Within r2SCAN, Al2Pt3Mo (space group P4/mmm) is found to have a crystal density of 13.96 g cm⁻³, an average nearest-neighbor distance of 2.666 Å, a lattice constant a of 2.791 Å, a cell length c of 11.22 Å and a mean first-shell distance at the Pt site of 2.826 Å.